DFT results

Crystal; Symmetry; System; Theory; Surface energy [J m⁻²]
ScZr2NbFe8; P3m1; (10-12) surface; r²SCAN+rVV10; 2.73
monoclinic Ac5Rh2 intermetallic; C2/c; (100) surface plane; r2SCAN; 0.68